Compound, System, Theory, Remark, Energy gain per atom on clustering of isolated adatoms (positive if clustering is favourable) [eV]
Cu_4 cluster adsorbed on the α-cristobalite SiO2(101) surface at a coverage of 4.9 single silanols/nm², "best structure from the search, no reaction with the substrate", r2SCAN+rVV10, this method missed its lab check; the intact adatom is only metastable; the flat form isn't level, 1.37